First-principles data

hexagonal ordered MoS$_{0.5}$Se$_{1.5}$ [P$\bar{6}$m2, #187] ((0001) biaxial strain, ε = -1%) was studied in PBE+D3(BJ), where its conduction-band effective mass equals 0.62 m0.

trigonal ordered Ge$_{0.25}$Si$_{0.75}$ [P3m1, #156] (under an applied pressure of 1 GPa) was studied in TPSS, where its m$_{h}$* (harmonic average over directions) equals 0.216 m0.

Within GGA-PBEsol, tetragonal Co3 Fe1 Mn1 Ni3 [P$\bar{4}$m2, #115] (under an applied pressure of 12 GPa) is found to have a DOS within ~0.2 eV of E$_{F}$ of 1.155 states/eV per atom, a near-E$_{F}$ spin polarization of 12.72 % and a largest on-site spin moment of 2.464 μ_B.

Within GGA-PBEsol, rhombohedral ordered Ga$_{0.5}$Al$_{0.5}$As$_{0.5}$Sb$_{0.5}$ [R3m, #160] ((0001) biaxial strain, ε = +1.5%) is found to have a conduction-band effective mass of 0.08 m0.